Computed values

tetragonal In1 La2 N1 Y1 (P4/mmm) was studied in HSE (remark: doubtful: it includes the strain energy of another functional's geometry), where its energy of mixing from La3InN and Y3InN in the Pm-3m structure equals 28.39 meV/atom.
Within GGA-PBEsol, LaY2InN (P4/mmm) (remark: doubtful: the cell and its end members may not have kept one structure) is found to have an energy of mixing from La3InN and Y3InN in the Pm-3m structure of 41.95 meV/atom.